r2SCAN+rVV10 predicts that an O atom (in C2H5O; bonded to C, and to Si of the surface) of reacted Si(OEt)4 (split into C6H15O3Si (on O) and C2H5O (on Si)) on dried amorphous SiO2 substrate with exposed, strained silicon sites and 1.4 × 10¹⁴ free OH groups per cm² (coverage 0.69 × 10¹⁴ cm⁻²) (remark: one small patch, and a learned potential made the glass; the surface is metastable, as it has a lower form; other products may be lower) has an O–C bond length of 1.43 Å, an oxygen–silicon bond distance to the surface of 1.62 Å and a height along the surface normal, measured from the adsorbate-free slab's topmost heavy atom of 0.0 Å.